ordered Ta₀.₇₅Nb₀.₂₅ in Cmcm by r2SCAN -> longest center-to-vertex distance in the Ta coordination polyhedron 2.878 Å
L12 Pd₃Lu by PET-OMAD-S (machine-learned potential) -> Voigt–Reuss–Hill shear modulus 72.46 GPa, Hill-averaged Young's modulus 187.8 GPa, elastic stiffness constant C11 209.9 GPa, elastic stiffness constant C12 124.8 GPa, elastic stiffness constant C44 103.5 GPa, polycrystalline Poisson's ratio ν (Hill average) 0.296
Au₂Ni in C2/m, at 16 GPa by r2SCAN -> lattice parameter a 9.249 Å, lattice parameter b 2.797 Å, cell length c 7.088 Å, mass density 17.81 g/cm³, mean nearest-neighbour distance 2.507 Å
Mn3Pt in P63/mmc by LDA -> formation energy from the elements -0.25 eV per atom
TaPd3 in Pmmn by HSE06 -> bulk elastic modulus 225 GPa
Zr3In in P63/mmc by r2SCAN -> formation energy from the elements -0.28 eV per atom
Cd₂AuAg₇Sb in Cm by r2SCAN -> mass density 10.57 g/cm³, mean nearest-neighbour distance 2.882 Å, lattice parameter a 14.95 Å, lattice parameter b 4.262 Å, cell length c 6.672 Å, conventional unit-cell parameter β 106.4 °
Pt₃FeMn₄ in Pmmm by BEEF-vdW -> net magnetization 2.11 μB per atom
SrTaBr7 in P21/m by PBEsol -> mean atomic volume 38.8 A^3/atom
SrRhAs in P213 by rev-vdW-DF2 (remark: doubtful: it includes the strain energy of another functional's geometry) -> formation energy from the elements -0.87 eV per atom
In₂Cu₅ in Cccm by PBEsol -> electronic density of states near the Fermi level (within about 0.4 eV) 0.316 states/eV per atom
CdCs₄As₂ in R-3m by HSE06 -> bulk elastic modulus 12 GPa
Cd6SSe4Te in Cm, at 4.5 GPa by GAM -> electronic density of states near the Fermi level (within about 0.4 eV) 0.167 states/eV per atom
Ga₃AlS₄Cl₄ in Cm by rVV10 -> mean atomic volume 23.8 A^3/atom
Rh₅Ta₃ in Cmmm by revTPSS -> electronic density of states near the Fermi level (within about 0.2 eV) 0.802 states/eV per atom
Ta₂CdO₆ in C2/m by PBEsol -> formation energy from the elements -2.53 eV per atom